Computed values

Zn6TiO8 (space group Fm-3m) by r2SCAN -> CBM effective mass 0.27 m0
KSrP (space group P4/nmm) by PBEsol -> formation enthalpy -0.70 eV atom⁻¹